First-principles data

| formula | space group | system | method | mean isomer shift against CaSnO3 or SnO2 [mm/s] |
|---|---|---|---|---|
| intermetallic BaPdSn<sub>3</sub> | I4mm | 119Sn Mössbauer spectrum | r2SCAN | 2.23 |
| intermetallic Sc<sub>2</sub>Ni<sub>3</sub>IrSn<sub>4</sub> | P-4m2 | 119Sn Mössbauer spectrum | r2SCAN | 1.57 |
| intermetallic Ca<sub>3</sub>AuSn<sub>3</sub> | C2/m | 119Sn Mössbauer spectrum | r2SCAN | 1.93 |
| stannous pyrophosphate (Sn<sub>2</sub>P<sub>2</sub>O<sub>7</sub>) | P-1 | 119Sn Mössbauer spectrum | r2SCAN+rVV10 | 3.34 |
| Ca2Pd3Sn2 | R3m | 119Sn Mössbauer spectrum | r2SCAN | 1.85 |
| LiSn<sub>2</sub>SeS<sub>3</sub> | R-3m | 119Sn Mössbauer spectrum | r2SCAN | 1.95 |
| intermetallic CaMgSn | P2<sub>1</sub>/m | 119Sn Mössbauer spectrum | r2SCAN | 1.78 |
| intermetallic RhPdSn<sub>6</sub> | C2/m | 119Sn Mössbauer spectrum | r2SCAN | 2.23 |
| NiSn2 | P-1 | 119Sn Mössbauer spectrum | r2SCAN | 2.27 |
| Co2Sn13 | P-1 | 119Sn Mössbauer spectrum | r2SCAN | 2.40 |
| ordered BaSn<sub>1.5</sub>Ge<sub>0.5</sub> | Pmm2 | 119Sn Mössbauer spectrum | r2SCAN | 2.26 |
| intermetallic Ca<sub>2</sub>PtSn<sub>2</sub> | C2/m | 119Sn Mössbauer spectrum | r2SCAN | 1.89 |
| CaLa4Sn15 | P4/mmm | 119Sn Mössbauer spectrum | r2SCAN | 2.50 |
| Sr2Rh3AuSn4 | P-4m2 | 119Sn Mössbauer spectrum | r2SCAN | 1.76 |
| Y2Au2Sn3 | Cmcm | 119Sn Mössbauer spectrum | r2SCAN | 2.12 |
| Ba<sub>2</sub>Ag<sub>4</sub>Sn<sub>3</sub>Sb (barium silver tin antimonide) | P-4m2 | 119Sn Mössbauer spectrum | r2SCAN | 2.14 |
| intermetallic Ag<sub>6</sub>Sn<sub>5</sub> | C2/c | 119Sn Mössbauer spectrum | r2SCAN | 2.46 |
| intermetallic La<sub>3</sub>AgSn<sub>3</sub> | C2/m | 119Sn Mössbauer spectrum | r2SCAN | 1.91 |
| intermetallic Ba<sub>2</sub>AgSn<sub>3</sub> | Fmmm | 119Sn Mössbauer spectrum | r2SCAN | 1.94 |
| KSn<sub>5</sub>Br<sub>11</sub> (potassium tin bromide) | C2/m | 119Sn Mössbauer spectrum | r2SCAN+rVV10 | 4.01 |
| Ni<sub>12</sub>Sn<sub>3</sub>Te (nickel tin telluride) | P4/mmm | 119Sn Mössbauer spectrum | r2SCAN | 1.39 |
| intermetallic Ni<sub>5</sub>Sn<sub>7</sub> | I4mm | 119Sn Mössbauer spectrum | r2SCAN | 1.98 |
| Ba<sub>2</sub>Ir<sub>4</sub>Sn<sub>3</sub>Sb (barium iridium tin antimonide) | P-4m2 | 119Sn Mössbauer spectrum | r2SCAN | 1.68 |
| intermetallic Ca<sub>3</sub>Au<sub>8</sub>Sn<sub>3</sub> | C2/m | 119Sn Mössbauer spectrum | r2SCAN | 1.87 |
| intermetallic Sr<sub>2</sub>Ir<sub>3</sub>CuSn<sub>4</sub> | P-4m2 | 119Sn Mössbauer spectrum | r2SCAN | 1.65 |
| LiSmSn2 | Cmcm | 119Sn Mössbauer spectrum | r2SCAN | 1.97 |
| intermetallic Ca<sub>2</sub>Cu<sub>3</sub>ZnSn<sub>4</sub> | P-4m2 | 119Sn Mössbauer spectrum | r2SCAN | 1.88 |
| intermetallic CaCo<sub>4</sub>Sn<sub>6</sub> | I-42m | 119Sn Mössbauer spectrum | r2SCAN | 1.91 |
| La4PtSn8 | Pmm2 | 119Sn Mössbauer spectrum | r2SCAN | 2.12 |
| YAgSn<sub>2</sub>Se<sub>4</sub> (yttrium silver tin selenide) | P2/m | 119Sn Mössbauer spectrum | r2SCAN+rVV10 | 3.91 |
| intermetallic Mg<sub>6</sub>Pt<sub>2</sub>Sn | Immm | 119Sn Mössbauer spectrum | r2SCAN | 1.94 |
| intermetallic Nb<sub>6</sub>Sn<sub>5</sub> | Immm | 119Sn Mössbauer spectrum | r2SCAN | 1.72 |